| formula | symmetry | system | functional | remark | result |
|---|---|---|---|---|---|
| Ba$_{2}$NF | R$\bar{3}$m, #166 | - | r2SCAN | - | Hill shear modulus 25.36 GPa; aggregate Young's modulus Y (VRH) 65.58 GPa; elastic tensor component C$_{11}$ 94.44 GPa; elastic tensor component C$_{12}$ 36.54 GPa; elastic tensor component C$_{13}$ 35.82 GPa |
| Ag$_{2}$In$_{2}$S$_{3}$Se | C2, #5 | - | PBEsol | - | Hill shear modulus 15.72 GPa; aggregate Young's modulus Y (VRH) 43.37 GPa; VRH Poisson's ratio 0.379; v$_{L}$ (polycrystal) 3.933 km/s; v$_{t}$ (polycrystal) 1.734 km/s |
| Rh$_{3}$PtGa$_{2}$ | P2/m, #10 | +2% biaxial strain in the (001) plane | PBEsol | without LO-TO splitting | highest optical phonon frequency at Γ 246 1/cm |
| MgMn2O3 | C2/m | - | PET-OMat-S (machine-learned potential) | doubtful | maximum zone-centre phonon frequency ω$_{max}$ of the modelled cell 507.2 1/cm |
| Al$_{4}$As$_{3}$Bi | Amm2, #38 | - | r2SCAN | - | formation energy per atom -0.42 eV/atom |
| GeCl2 | Pnma | - | LDA | - | maximum zone-centre phonon frequency ω$_{max}$ of the modelled cell 451.3 1/cm |
| KCoTe$_{2}$ | R3m, #160 | - | PET-OMat-S (machine-learned potential) | - | lowest zone-center optical phonon frequency (negative if imaginary) 80.52 1/cm |
| ZnCdSn$_{3}$O$_{8}$ | Cm, #8 | +1.5% uniaxial strain along [010], other dimensions held | r2SCAN | - | lowest zone-center optical phonon frequency (negative if imaginary) 96.42 1/cm; average ε$_{∞}$ 3.990; long-wavelength refractive index n$_{∞}$ averaged over polarisation directions 1.998 |
| Cd$_{4}$Cu$_{4}$S$_{7}$Se | P3m1, #156 | - | r2SCAN+D4+SOC | - | density of states within about 0.4 eV of the Fermi energy 0.614 states/eV per atom |
| AuCuSb$_{2}$ | Amm2, #38 | - | r2SCAN | - | unit cell dimension a 4.617 Å; cell length b 4.964 Å; c-axis length 8.101 Å; crystallographic density D$_{x}$ 9.016 g/cm³; mean distance to the closest neighbouring atom 2.696 Å |
| BeZn3S4 | P-43m | +1.6% uniaxial strain along [001] | r2SCAN+D3(BJ) | - | static k value 8.2 |
| chalcopyrite MgSnP$_{2}$ | - | +3.6% uniaxial strain along [110] | PBEsol | without LO-TO splitting | highest optical phonon frequency at Γ 349 1/cm |